Calculated properties

α-GeSe (space group Pnma), Rh on Ge's site / DD-RSH-CAM (remark: this charge state isn't settled) / d_NN(Rh–Se) at q = +1: 2.47 Å / off-center distance of the Rh dopant, charge state +1: 0.97 Å / d_NN(Rh–Se) at q = 0: 2.50 Å / off-center distance of the Rh dopant, charge state 0: 0.94 Å